Calculated properties

A Be–F defect pair (Be_Ga–F_i) in alpha-GaN (charge -1, spin 1/2, about Cs symmetry, nucleus: Ga with 4 N at 1.96 to 1.97 Å, 2.46 Å from the atom with the most spin) was studied in HSE06 hybrid DFT (remark: the isotropic part lacks core polarization), where its isotropic hyperfine parameter a(⁶⁹Ga) equals -81.3 MHz and its ⁶⁹Ga anisotropic hyperfine parameter b (A∥ = a + 2b) equals 2.89 MHz.